Calculated properties

Within DFT-PBEsol, the (100) face of NbSiAs (No. 129) (8.7 Å film) is found to have a D(E) averaged from about 0.2 eV below to about 0.2 eV above E_F of 0.496 states/eV per atom.

Within RPBE, Ni3Fe4 (No. 12) is found to have a D(E) averaged from about 0.2 eV below to about 0.2 eV above E_F of 0.960 states/eV per atom, a spin polarisation near the Fermi level of -65.37 % and a max. atomic spin moment m_s of 2.689 Bohr magnetons.

Within DFT-PBEsol, the (110) face of VTiGe4 (No. 22) (8.6 Å film) is found to have a D(E) averaged from about 0.2 eV below to about 0.2 eV above E_F of 0.633 states/eV per atom, a spin polarisation near the Fermi level of 10.64 % and a max. atomic spin moment m_s of 1.451 Bohr magnetons.

Within DFT-PBE, the (001) face of Nb2TaCN2 (No. 71) (9.5 Å film) (remark: doubtful) is found to have a D(E) averaged from about 0.2 eV below to about 0.2 eV above E_F of 0.560 states/eV per atom.